Q: What does r2SCAN give for InB2N3 [Cmc21] (+0.75% biaxial strain in the (100) plane)?
A: The strain energy per atom is 2.187 meV/atom and the half-trace of the in-plane stress tensor (compression negative) is 5.446 GPa.

Task: estimate the PET-OMat-S (machine-learned potential) result for o-HfO2 [#29] (+2.4% biaxial strain in the (010) plane).
Answer: strain energy per atom 13.35 meV/atom and half-trace of the in-plane stress tensor (compression negative) 6.393 GPa

Task: estimate the MACE-MPA-0 (machine-learned potential) result for Pt2Si3 [#194] (-0.75% biaxial strain in the (0001) plane).
Answer: strain energy per atom 1.550 meV/atom and half-trace of the in-plane stress tensor (compression negative) -2.084 GPa

Q: What does GFN1-xTB (tight binding) give for InAl3P2As2 [#160] (-0.75% biaxial strain in the (0001) plane)?
A: The strain energy per atom is 1.054 meV/atom and the half-trace of the in-plane stress tensor (compression negative) is -0.996 GPa.

Q: What does PBE give for AlNbO4 [#65] (+1% uniaxial strain along [001])?
A: The strain energy per atom is 1.225 meV/atom and the σ (uniaxial, tension positive) is 3.790 GPa.

Task: estimate the r2SCAN result for Ge7Si [P3m1] (+3% biaxial strain in the (0001) plane, other dimensions held).
Answer: strain energy per atom 22.78 meV/atom and half-trace of the in-plane stress tensor (compression negative) 5.052 GPa

Task: estimate the BLYP result for LiAg2Al [#123] (+1.5% biaxial strain in the (001) plane) (remark: doubtful).
Answer: strain energy per atom 1.703 meV/atom

Q: What does PET-OMat-S+D3(BJ) (machine-learned potential) give for tsumoite (BiTe) (+0.8% biaxial strain in the (0001) plane)?
A: The strain energy per atom is 0.703 meV/atom and the half-trace of the in-plane stress tensor (compression negative) is 0.427 GPa.

Q: What does CHGNet 0.3.0 (machine-learned potential) give for Pb2ZrTiO6 [#99] (-1% uniaxial strain along [110])?
A: The strain energy per atom is -0.203 meV/atom and the σ (uniaxial, tension positive) is 0.091 GPa.

Q: What does SevenNet-l3i5 (machine-learned potential) give for Ta3AlC2 [P63/mmc] (-2.25% uniaxial strain along [0001], other dimensions held)?
A: The strain energy per atom is 6.393 meV/atom and the σ (uniaxial, tension positive) is -6.851 GPa.

Task: estimate the revPBE result for SnGeTe2 [#166] (+6.75% shear strain between [1-100] and [0001]).
Answer: strain energy per atom 21.43 meV/atom and τ 3.389 GPa

Task: estimate the PET-OMat-S (machine-learned potential) result for MnFeCo2Ni4 [#12] (-3.6% uniaxial strain along [001]).
Answer: strain energy per atom 12.34 meV/atom and σ (uniaxial, tension positive) -10.55 GPa

Task: estimate the r2SCAN result for ZnGeAs2 [R3m] (+3.6% shear strain between [1-100] and [0001]).
Answer: strain energy per atom 2.994 meV/atom and τ 1.138 GPa

Task: estimate the PBEsol result for Mg3ZnS4 [#221] (-1.5% biaxial strain in the (001) plane).
Answer: strain energy per atom 4.762 meV/atom and half-trace of the in-plane stress tensor (compression negative) -2.849 GPa

Q: What does PBEsol give for Cd2SeTe [#160] (-3.6% biaxial strain in the (0001) plane) (remark: doubtful)?
A: The strain energy per atom is 20.91 meV/atom.

Q: What does non-SCC DFTB (tight binding) give for β-tridymite SiO2 (-2.4% biaxial strain in the (0001) plane)?
A: The strain energy per atom is 17.52 meV/atom and the half-trace of the in-plane stress tensor (compression negative) is -7.291 GPa.

Q: What does SevenNet-0+D3(BJ) (machine-learned potential) give for WS2 [#194] (+1.5% biaxial strain in the (0001) plane)?
A: The strain energy per atom is 6.728 meV/atom and the half-trace of the in-plane stress tensor (compression negative) is 4.026 GPa.

Q: What does EAM (force field) give for FePtNi2 [#187] (+1.2% uniaxial strain along [1-100])?
A: The strain energy per atom is 0.625 meV/atom and the σ (uniaxial, tension positive) is 1.434 GPa.

Task: estimate the PET-MAD-S 1.6 (machine-learned potential) result for WGeSi [#107] (+2.25% biaxial strain in the (100) plane, other dimensions held).
Answer: strain energy per atom 19.53 meV/atom and half-trace of the in-plane stress tensor (compression negative) 9.450 GPa

Q: What does r2SCAN give for HfSe2 [#14] (+2% biaxial strain in the (100) plane)?
A: The strain energy per atom is 9.108 meV/atom and the half-trace of the in-plane stress tensor (compression negative) is 3.077 GPa.

Q: What does PET-OMAD-S+D3(BJ) (machine-learned potential) give for Ag2TaNbO6 [#146] (+2% biaxial strain in the (11-20) plane, other dimensions held)?
A: The strain energy per atom is 10.62 meV/atom and the half-trace of the in-plane stress tensor (compression negative) is 6.811 GPa.

Task: estimate the PBEsol result for LiH [#225] (+1% biaxial strain in the (001) plane).
Answer: strain energy per atom 0.211 meV/atom and half-trace of the in-plane stress tensor (compression negative) 0.950 GPa

Q: What does rev-vdW-DF2 give for WMo3Se4Te4 [#6] (+2.25% biaxial strain in the (001) plane, other dimensions held)?
A: The strain energy per atom is 12.34 meV/atom and the half-trace of the in-plane stress tensor (compression negative) is 3.760 GPa.

Q: What does Stillinger-Weber (force field) give for Cd5ZnS6 [#146] (-1% biaxial strain in the (0001) plane)?
A: The strain energy per atom is 2.050 meV/atom and the half-trace of the in-plane stress tensor (compression negative) is -1.375 GPa.